DFT results

According to PBEsol, the band of the O-H stretch of weakly hydrogen-bonded OH bonded to Si (the higher in wavenumber of 2 such; 2 modes per cell) at the reacting site before the step O-H* + Mo(NMe2)4 → O-Mo(NMe2)3* + HNMe2 on (101) surface of α-cristobalite SiO2 with 4.9 Q³ silanols/nm² (cell area 1.6 nm²) has a bond length averaged over the stretching bonds of 0.979 Å.